Simulation summary

When the Sn_{In} defect (site 1 of 4) in CaIn₉Y₂ (P4/mmm) (1 out of 18) is calculated with r²SCAN, the ΔE_sub is 0.12 eV.
We ran PET-OMat-S+D3(BJ) (machine-learned potential) on AgCsS₃ (C2/c) and found that its ΔEf is -0.55 eV/atom.
We ran r²SCAN on the (001) surface of Nb5Ru6Pd (Immm) (12.7 Å film) and found that its E_surf is 2.61 J m⁻².
When Nb substituting for Sn in fluorite-type PtSn2 (Fm-3m) (1 in 16) is calculated with TM, the mean density of states in a window of roughly ±0.4 eV centred on EF is 0.402 states/eV per atom.
We ran BEEF-vdW on an atomically thin sheet of S₈Se₂Ta₂W₃ (Cm) (1-layer slab) and found that its calculated minimum vertical band gap is 0.325 eV.
We ran r²SCAN on the Bi_{Po} defect in MgO₆PoSr₂ (C2/m) (1 out of 4) and found that its net μ_spin per cell is 0.933 μ_B and its highest spin moment of any atom is 0.105 μ_B.
We ran revTPSS on the V_{Ca}× defect in 6R-CaSi₂ (R3̄m) (24-atom supercell) (remark: doubtful) and found that its mean density of states in a window of roughly ±0.4 eV centred on EF is 0.195 states/eV per atom.
We ran LDA on a neutral Zr vacancy (next to 6 S) in Zr3S4Se2 (P-3m1) (36-atom cell, from the pure elements) (remark: doubtful: it includes the strain energy of another functional's geometry) and found that its formation energy is 9.30 eV.
When Ba₂S₆Th(100) (P4₂/nmc) (d_slab = 8.2 Å) is calculated with r2SCAN+SOC, the electron affinity χ is 3.45 eV.
When AlIr₈ (I4/mmm) is calculated with PET-OMat-S (machine-learned potential), the average volume per atom is 14.5 Å3/atom.
We ran HSE03 on GdCuCd (P-62m) and found that its calculated band-gap energy is 0.00 eV.
We ran r²SCAN on Mg₄STe₃ (Pmm2) and found that its cell length a is 4.427 angstrom, its b is 8.917 angstrom and its unit cell dimension c is 6.203 angstrom.